First-principles data

| compound | symmetry | functional | remark | enthalpy of formation [eV atom⁻¹] |
|---|---|---|---|---|
| monoclinic Ga5PAs2Sb2 | Cm, No. 8 | PBE+D3(BJ) | doubtful: it includes the strain energy of another functional's geometry | -0.21 |
| orthorhombic AlCrNiO4 | Imma, No. 74 | PBE+U | - | -2.42 |
| Ga3P2As | P3m1 | GGA-PBEsol | - | -0.37 |
| triclinic IrVAg3O5 | P1, No. 1 | PBE+U | - | -1.11 |
| BaSrBi | Imm2 | GGA-PBE | - | -0.76 |
| cubic Cu4PtLu | F-43m, No. 216 | LDA | - | -0.45 |
| hexagonal Fe4MnW | P6_3mc, No. 186 | SevenNet-0 (machine-learned potential) | - | -0.04 |
| hexagonal InPdAu | P6_3/mmc, No. 194 | LDA | doubtful: it includes the strain energy of another functional's geometry | -0.36 |